When ordered Sc0.6In0.2Al0.2N (R3m, No. 160) is calculated with MACE-MPA-0 (machine-learned potential), the bulk modulus is 200 GPa.